First-principles data

Calculations on a surface Ge atom (bonded to H and 2 Ge, and to O of the adsorbate; 0.1 Å above the adsorbate-free surface's top heavy atom; one of 2 alike) beside reacted O2 (inserted into a surface Ge-Ge bond) on Ge(100)-(2×1):H with H–Ge–Ge–H dimers (adsorption density 0.78 nm⁻²) with PBEsol ΔSCF on r²SCAN+rVV10 geometries (remark: a 3p hole stands in for the 3d one; other products may be lower) yield a Ge 3d5/2 BE (vs. E_vac of the adsorbate-free surface, one-point calibration to experiment) of 34.30 eV and a Ge 3d5/2 binding energy shift relative to the substrate peak of 0.60 eV.